Simulation summary

the learned potential PET-MAD, at its own relaxed structure and not DFT's gives the potassium sodium lanthanum fluoride K2NaLaF6 (P21/c) a MLIP-relaxed volume of 17.62 Å³ per atom, a MLIP formation energy (MLIP-relaxed structures) of -3.528 eV per atom and a machine-learned force field energy above the hull of competing phases at MLFF-optimised geometries of 86 meV atom⁻¹.
r²SCAN predicts that high-temperature LaBO3 has a mass density of 5.11 g cm⁻³, an energy above the lowest-energy combination of other phases of 16 meV atom⁻¹ and an E_coh per atom of 7.03 eV per atom. As measured, LaBO3 (P21/m) has a density of 5.12 g/cm³ (high-temperature monoclinic, X-ray density).